DFT results

| crystal | space group | system | theory | remark | result |
|---|---|---|---|---|---|
| Rh5Ir3 | No. 123 | - | PBEsol | - | frequency of the lowest Γ-point optical mode (negative values denote imaginary frequencies) 70.88 cm⁻¹ |
| Ga3NiCo2(110) surface | No. 123 | d_slab = 7.9 Å | HISS | - | net magnetization 0.62 μ_B/atom |
| Bi2Te3-type In2Te3 | R-3m | Au substituting for In, 25% Au | rVV10 | - | DOS near E_F (about ±0.4 eV) 0.464 states/eV per atom |
| Al2Cu4Y(101) surface | No. 139 | d_slab = 4.0 Å | r2SCAN+SOC | doubtful: it includes the strain energy of another functional's geometry | surface energy per unit area 1.64 J m-2 |